First-principles data

Compound & System & Theory & Remark & A$_{iso}$(¹⁷⁷Hf) [MHz] & ¹⁷⁷Hf anisotropic hyperfine parameter b (A∥ = a + 2b) [MHz] \\
\hline
baddeleyite-type hafnium oxide & Co interstitial, charge 0, spin 1/2, about C1 symmetry, nucleus: Hf with 7 O at 2.04 to 2.25 Å, 4.88 Å from the atom with the most spin & PBEsol on HSE06 geometries & hardly checked against measurements for such a metal; the orbital term is left out, and may be large; the isotropic part lacks core polarization & -5.07 & -0.18 \\